First-principles data

According to TM, a sheet of Ga2TeS [P-3m1] (1 layer) (remark: doubtful) has a CBM depth below vacuum of 3.71 eV.

At the LDA level, the (001) surface of Li9BiSb2 [Immm] (6.9 Å film) shows a CBM depth below vacuum of 3.70 eV.

According to HSE06, a neutral Po-site vacancy (V_Po) in a sheet of RhPoBr (36-atom cell) (remark: doubtful) has a CBM depth below vacuum of 3.85 eV.

According to EV93, the (110) facet of CaPtAs [Pmc2_1] (7.8 Å film) has a CBM depth below vacuum of 2.89 eV.

At the PBEsol level, the (010) facet of K2PbSn2Se4 [C2/m] (4.2 Å film) shows a CBM depth below vacuum of 3.57 eV.

At the HSE06 level, the (100) facet of Cs2AgAuCl2Br4 [I4/mmm] (7.5 Å film) shows a CBM depth below vacuum of 4.77 eV.

At the TASK level, a sheet of ThNI [P4/nmm] (1 layer) shows a CBM depth below vacuum of 2.46 eV.

At the PBEsol+D3(BJ) level, the (010) surface of Sr2PbSnO6 [P21/c] (11.8 Å film) shows a CBM depth below vacuum of 5.13 eV.